| Compound | Method | Work of separation [J m-2] | Closest atomic contact across the interface [Å] | Interface dipole [eV] |
|---|---|---|---|---|
| cubic BaZrO₃(100)/rhombohedral CsGeI₃(112̄0) interface, coincidence cell 2 | r2SCAN+rVV10 | 0.223 | 3.14 | 0.769 |
| I4/mmm K2HgO2(001) on I-42d CuGaSe2(110) | r2SCAN+rVV10 | 0.202 | 3.06 | -1.05 |